Simulation summary

Within HSE06, As3 Ga3 N1 Sb1 [Amm2] is found to have a formation energy of 0.07 eV/atom.

RbNa2P [Fm-3m] was studied in PBEsol, where its formation energy equals -0.23 eV/atom.

Within PBEsol, La1 Rb1 Se2 [R-3m] is found to have a formation energy of -1.78 eV/atom.

Within PET-OMAD-S (machine-learned potential), C6 Hf2 Nb1 Ta3 [P3m1] is found to have a formation energy of -0.83 eV/atom.

As2 Cs2 Hg1 Na2 [R-3m] was studied in PBEsol, where its formation energy equals -0.36 eV/atom.

Within HSE06, Co2 Hf1 In1 [Fm-3m] (remark: doubtful) is found to have a formation energy of -0.40 eV/atom.

Ga2Al2As3Bi [Fmm2] was studied in SCAN (remark: doubtful: it includes the strain energy of another functional's geometry), where its formation energy equals -0.32 eV/atom.

Within HSE06, Ca3 K1 Sr2 [P4/mmm] (remark: doubtful: it includes the strain energy of another functional's geometry) is found to have a formation energy of 0.08 eV/atom.

In6 S5 Te1 [Cm] was studied in PBEsol+D3(BJ), where its formation energy equals -0.56 eV/atom.

Within LDA, InBr2Cl [C2] (remark: doubtful: it includes the strain energy of another functional's geometry) is found to have a formation energy of -1.18 eV/atom.

Within MACE-MPA-0+D3(BJ) (machine-learned potential), Ca6Se3S2 [C2/m] is found to have a formation energy of -1.93 eV/atom.

Co1 Hf4 Si1 [I422] was studied in LAK (remark: doubtful: it includes the strain energy of another functional's geometry), where its formation energy equals -0.34 eV/atom.

Mg2As2S4BrCl [Cm] was studied in HSE06, where its formation energy equals -0.92 eV/atom.

Cu1 Sc1 Se2 [R-3m] was studied in rev-vdW-DF2, where its formation energy equals -1.03 eV/atom.

Within MACE-MPA-0 (machine-learned potential), Al1 Rh2 Ta1 [I4/mmm] is found to have a formation energy of -0.77 eV/atom.

Lu2 O7 Zr2 [C2/m] was studied in r²SCAN, where its formation energy equals -3.69 eV/atom.